Simulation summary

We ran DFT (r2SCAN) on In1 Mg4 Pt3 (P4/mmm, No. 123) and found that its formation energy per atom is -0.73 eV/atom.
We ran PET-OMat-S (machine-learned potential) on In3 Sb2 Sc3 Te4 (P-1, No. 2) and found that its formation energy per atom is -0.66 eV/atom.
We ran MACE-MPA-0 (machine-learned potential) on ordered SrHf0.5Zr0.5P2 (Imma, No. 74) and found that its formation energy per atom is -1.07 eV/atom.
When Au1 Br6 Ta1 (R-3, No. 148) is calculated with rSCAN (remark: doubtful: it includes the strain energy of another functional's geometry), the formation energy per atom is -0.87 eV/atom.
We ran hybrid DFT (HSE06) on Ga1 N1 Ti2 (R-3m, No. 166) and found that its formation energy per atom is -1.25 eV/atom.
When Au3 Cu1 S2 (I4_1/amd, No. 141) is calculated with LAK (remark: doubtful: it includes the strain energy of another functional's geometry), the formation energy per atom is -0.17 eV/atom.
We ran DFT (PBEsol) on W2RuNi2Si4 (P3m1) and found that its formation energy per atom is -0.13 eV/atom.
When C1 Hf6 (P-31m, No. 162) is calculated with r2SCAN+SOC, the formation energy per atom is -0.30 eV/atom.
When In2 N5 Sc2 Y1 (R3m, No. 160) is calculated with DFT (PBEsol), the formation energy per atom is -1.12 eV/atom.
When Fe6 Ge1 Mn1 (P-6m2, No. 187) is calculated with DFT (r2SCAN), the formation energy per atom is 0.09 eV/atom.
We ran hybrid DFT (HSE06) on Ca1 La1 Mg2 (Fm-3m, No. 225) (remark: doubtful: it includes the strain energy of another functional's geometry) and found that its formation energy per atom is -0.14 eV/atom.
When ordered RbKPbSn0.5Si0.5 (Amm2, No. 38) is calculated with DFT (PBEsol), the formation energy per atom is 0.03 eV/atom.
When BaCaTi2O6 (P4/mmm) is calculated with DFT (PBEsol), the formation energy per atom is -3.23 eV/atom.
We ran PET-MAD-S 1.6 (machine-learned potential) on P1 Si1 Zr3 (Cmcm, No. 63) (remark: doubtful: it relaxed to a cell whose proportions differ from the given one's by over 8%) and found that its formation energy per atom is -1.07 eV/atom.
When Hg2 P2 Sr1 (P-3m1, No. 164) is calculated with DFT (PBEsol), the formation energy per atom is -0.42 eV/atom.
As measured, LaSi2 (I41/amd) has a formation enthalpy of -183 kJ/mol (298 K). When alpha-ThSi2-type LaSi2 (I41/amd) is calculated with PBEsol+SOC (remark: doubtful: it includes the strain energy of another functional's geometry), the formation energy per atom is -0.72 eV/atom.